Computed values

Q: What does PBEsol on HSE06 geometries give for the O_i-O_i associate in sapphire (Al2O3) (charge -1, spin 1/2, about C1 symmetry, nucleus: Al with 7 O at 1.89 to 2.17 Å, 1.91 Å from the atom with the most spin) (remark: this charge is never the stable one; the isotropic part lacks core polarization)?
A: The isotropic hyperfine parameter a for ²⁷Al is -26.6 MHz and the axial part b of the aluminum-27 hyperfine interaction (A∥ = A_iso + 2b) is 0.75 MHz.